Simulation summary

formula, space group, case, functional, remark, result
Ti6TaPd9, P4/mmm, C_i, r2SCAN, -, binding energy of a single interstitial C atom 2.00 eV; relaxation volume of one C interstitial 4.3 Å^3; change in total magnetic moment of the cell on adding one C atom 0.00 μB
Mo2Ni3Ge, P6_3/mmc, C_i, r2SCAN, -, binding energy of a single interstitial C atom -1.74 eV; relaxation volume of one C interstitial 9.4 Å^3; change in total magnetic moment of the cell on adding one C atom 0.61 μB
Ni4Zn2GaGe, P4/mmm, C_i, r2SCAN, -, binding energy of a single interstitial C atom -2.32 eV; relaxation volume of one C interstitial 11.0 Å^3; change in total magnetic moment of the cell on adding one C atom 0.00 μB
Ho6Ni13Ga3, P-3m1, C_i, r2SCAN, 4f moments left out, binding energy of a single interstitial C atom -0.28 eV; relaxation volume of one C interstitial 10.0 Å^3; change in total magnetic moment of the cell on adding one C atom 0.00 μB
ZrNi4Ag, F-43m, C_i, r2SCAN, sensitive to the k-mesh, binding energy of a single interstitial C atom -2.19 eV
YNi4Sn, F-43m, C_i, r2SCAN, -, binding energy of a single interstitial C atom -0.72 eV; relaxation volume of one C interstitial 14.8 Å^3; change in total magnetic moment of the cell on adding one C atom 2.04 μB
TiNi4As2, P42/mnm, interstitial C, r2SCAN, -, binding energy of a single interstitial C atom -1.93 eV; relaxation volume of one C interstitial 6.7 Å^3; change in total magnetic moment of the cell on adding one C atom -3.24 μB
LaNi2, P63/mmc, interstitial C, r2SCAN, -, binding energy of a single interstitial C atom 0.27 eV; relaxation volume of one C interstitial 10.4 Å^3; change in total magnetic moment of the cell on adding one C atom 0.00 μB
TiNi4Cd, F-43m, C_i, r2SCAN, -, binding energy of a single interstitial C atom -1.76 eV; relaxation volume of one C interstitial 9.2 Å^3; change in total magnetic moment of the cell on adding one C atom 0.00 μB
Ni2GaGe, P2_1, C_i, r2SCAN, -, binding energy of a single interstitial C atom -3.69 eV; relaxation volume of one C interstitial 11.8 Å^3; change in total magnetic moment of the cell on adding one C atom 0.00 μB
La2Pt5B2, P4/mmm, interstitial C, r2SCAN, -, binding energy of a single interstitial C atom 0.98 eV; relaxation volume of one C interstitial 8.0 Å^3; change in total magnetic moment of the cell on adding one C atom 0.00 μB
NaPd6Au, Fm-3m, interstitial C, r2SCAN, -, binding energy of a single interstitial C atom -0.18 eV; relaxation volume of one C interstitial 6.1 Å^3; change in total magnetic moment of the cell on adding one C atom -9.52 μB
G-phase Hf6Pd16Si7, -, C_i, LDA, -, binding energy of a single interstitial C atom 1.79 eV; relaxation volume of one C interstitial -0.3 Å^3; change in total magnetic moment of the cell on adding one C atom 0.00 μB
AuBe5-type UPt5, -, C_i, r2SCAN, -, binding energy of a single interstitial C atom -1.42 eV; relaxation volume of one C interstitial 8.6 Å^3; change in total magnetic moment of the cell on adding one C atom -0.14 μB
Hf3Pd6In, P4/mmm, C_i, r2SCAN, -, binding energy of a single interstitial C atom -0.84 eV; relaxation volume of one C interstitial 9.2 Å^3; change in total magnetic moment of the cell on adding one C atom 0.00 μB
Ni12Si3Sb, Im-3m, C_i, PBEsol, -, binding energy of a single interstitial C atom -1.71 eV; relaxation volume of one C interstitial 9.2 Å^3; change in total magnetic moment of the cell on adding one C atom 0.00 μB
Sc6Pd16Ge7, Fm-3m, C_i, r2SCAN, -, binding energy of a single interstitial C atom 0.78 eV; relaxation volume of one C interstitial -5.4 Å^3; change in total magnetic moment of the cell on adding one C atom 0.00 μB
ScNi6Ge4, P-6m2, C_i, r2SCAN, -, binding energy of a single interstitial C atom -2.60 eV; relaxation volume of one C interstitial 7.9 Å^3; change in total magnetic moment of the cell on adding one C atom 0.00 μB
Ni12GeSb3, P4/mmm, C_i, r2SCAN, -, binding energy of a single interstitial C atom -1.61 eV; relaxation volume of one C interstitial 9.1 Å^3; change in total magnetic moment of the cell on adding one C atom 0.00 μB
Ni4GaGe3, Pm, C_i, PBEsol, -, binding energy of a single interstitial C atom -2.80 eV; relaxation volume of one C interstitial 9.4 Å^3; change in total magnetic moment of the cell on adding one C atom 0.00 μB
Zr9Ta3Pd32Al14, P4mm, C_i, r2SCAN, -, binding energy of a single interstitial C atom 1.95 eV; relaxation volume of one C interstitial 0.9 Å^3; change in total magnetic moment of the cell on adding one C atom 0.00 μB
Ni4Ga3Ge, Im-3m, C_i, r2SCAN, -, binding energy of a single interstitial C atom -2.77 eV; relaxation volume of one C interstitial 12.5 Å^3; change in total magnetic moment of the cell on adding one C atom 0.00 μB
La2Ni3, Cmce, C_i, r2SCAN, -, binding energy of a single interstitial C atom 0.17 eV; relaxation volume of one C interstitial 12.4 Å^3; change in total magnetic moment of the cell on adding one C atom 0.00 μB
Hf6Pd16Al7, Fm-3m, C_i, r2SCAN, -, binding energy of a single interstitial C atom 1.63 eV; relaxation volume of one C interstitial -0.2 Å^3; change in total magnetic moment of the cell on adding one C atom 0.00 μB
Ho3Ni6Ga2, Im-3m, C_i, r2SCAN, 4f moments left out, binding energy of a single interstitial C atom 0.53 eV; relaxation volume of one C interstitial -2.5 Å^3; change in total magnetic moment of the cell on adding one C atom 0.00 μB
AuBe5-type ZrNi5, -, C_i, r2SCAN, -, binding energy of a single interstitial C atom -0.80 eV; relaxation volume of one C interstitial 5.8 Å^3; change in total magnetic moment of the cell on adding one C atom -1.87 μB
Ni3Ga2Ge, P-6m2, C_i, r2SCAN, -, binding energy of a single interstitial C atom -3.24 eV; relaxation volume of one C interstitial 4.3 Å^3; change in total magnetic moment of the cell on adding one C atom 0.00 μB
ZrNi4Zn, F-43m, C_i, r2SCAN, -, binding energy of a single interstitial C atom -2.00 eV; relaxation volume of one C interstitial 7.9 Å^3; change in total magnetic moment of the cell on adding one C atom 0.00 μB
orthorhombic Ni2Si, -, C_i, r2SCAN, -, binding energy of a single interstitial C atom -2.76 eV; relaxation volume of one C interstitial 8.8 Å^3; change in total magnetic moment of the cell on adding one C atom 0.00 μB
orthorhombic NiGe, -, C_i, PBEsol, -, binding energy of a single interstitial C atom -3.28 eV; relaxation volume of one C interstitial 10.2 Å^3; change in total magnetic moment of the cell on adding one C atom 0.00 μB
Mo3Pd25In4, Pm-3m, C_i, r2SCAN, -, binding energy of a single interstitial C atom -1.25 eV; relaxation volume of one C interstitial 9.9 Å^3; change in total magnetic moment of the cell on adding one C atom 2.03 μB
NpNi4As2, P4_2/mnm, C_i, r2SCAN, -, binding energy of a single interstitial C atom -1.08 eV; relaxation volume of one C interstitial 12.5 Å^3; change in total magnetic moment of the cell on adding one C atom 0.35 μB